DFT (PBEsol) run on amorphous SiO2 with 4.1 OH per nm², band of the Si-O stretch of OH bonded to Si (mixed with the bend of OH bonded to Si; the highest in wavenumber of 3 such; one mode per cell) at the reacting site after the step O-H* + HfCl4 → O-HfCl3* + HCl, 1.5 nm² cell (remark: not checked against measurements; one small patch, and a learned potential made the glass; the product may have lower forms; rough, from few k-points) finished: in-plane IR intensity per cell (x + y) = 21 km/mol
rev-vdW-DF2 run on hydroxylated m-HfO2(001) with 7.6 bridging OH/nm², band of the antisymmetric Hf-O stretch of OH bonded to two Hf (4 modes per cell) at the reacting site after the step O-H* + MoO2Cl2 → O-MoO2Cl* + HCl, 1.1 nm² cell (remark: not checked against measurements; the product may have lower forms; less sure, as it couples to atoms that were held) finished: IR intensity per cell with the field normal to the surface = 16 km/mol
rev-vdW-DF2 run on Si(111) with each topmost Si atom capped by a single OH group, band of the bend of OH bonded to Si (4 modes per cell) at the reacting site after the step O-H* + MoO2Cl2 → O-MoO2Cl* + HCl, 1.2 nm² cell (remark: not checked against measurements; an idealized termination; the product may have lower forms) finished: IR intensity per cell with the field normal to the surface = 150 km/mol
DFT (PBEsol) run on β-Si3N4(0001) (NH2: 6.0 nm⁻², NH: 6.0 nm⁻²), band of the N-H stretch of hydrogen-bonded NH bonded to two Si (the higher in wavenumber of 2 such; one mode per cell) at the reacting site before the step N-H* + N-Hf(NH2)3* → (N)2Hf(NH2)2* + NH3 (earlier: HfCl4 binds at N-H and loses Cl as HCl, then NH3 replaces the grafted group's Cl with NH2, releasing HCl (three times)), 1.5 nm² cell (remark: not checked against measurements) finished: IR intensity per cell with the field normal to the surface = 120 km/mol
rev-vdW-DF2 run on adsorbate-free Mo(110), band of the symmetric stretch of H bonded to B and Mo (mixed with the antisymmetric stretch of H bonded to B and Mo; the 2nd highest in wavenumber of 3 such; one mode per cell) at the reacting site after the step BH3 → BH2* + H*, 1.1 nm² cell (remark: not checked against measurements; the product may have lower forms) finished: IR intensity per cell with the field normal to the surface = 0.0 km/mol
DFT (PBEsol) run on adsorbate-free Ir(111), band of the symmetric Si-C stretch of CH3 bonded to Si (one mode per cell) at the reacting site before the step Cl* + SiMe3* → SiMe3Cl (earlier: SiMe3Cl dissociates at its bond to Cl), 1.0 nm² cell (remark: not checked against measurements) finished: IR intensity per cell with the field normal to the surface = 7.5 km/mol
r2SCAN+rVV10 run on Ru(0001) with 0.25 ML of O in hcp hollows, (2×2), band of the skeletal bend at N bonded to two C and two Ru (mixed with the symmetric Ru-N stretch of N bonded to two C and two Ru; the higher in wavenumber of 2 such; one mode per cell) at the reacting site after the step Hf(NMe2)4 → Hf(NMe2)3* + NMe2*, 1.0 nm² cell (remark: not checked against measurements; the product may have lower forms) finished: IR intensity per cell with the field normal to the surface = 0.3 km/mol
DFT (PBEsol) run on (0001)-oriented α-Al2O3 with a hydroxylated surface (15.3 bridging OH sites/nm²), band of the antisymmetric C-H stretch of CH3 bonded to Si (4 modes per cell) at the reacting site before the step O-H* + O-SiMe2(NMe2)* → (O)2SiMe2* + HNMe2 (earlier: SiMe2(NMe2)2 binds at O-H and loses NMe2 as HNMe2), 1.4 nm² cell (remark: not checked against measurements) finished: IR intensity per cell with the field normal to the surface = 18 km/mol
DFT (PBEsol) run on amorphous InGaZnO4 with 6.9 OH per nm², band of the Al-O stretch of OH bonded to Al and In (mixed with the Al-O stretch of O bonded to Al and two Zn; one mode per cell) at the reacting site after the step O-H* + O-AlCl2* → (O)2AlCl* + HCl (earlier: AlCl3 monomer binds at O-H and loses Cl as HCl), 1.2 nm² cell (remark: not checked against measurements; one small patch, and a learned potential made the glass; other bonds also changed, which the equation doesn't show; the product may have lower forms) finished: IR intensity per cell with the field normal to the surface = 13 km/mol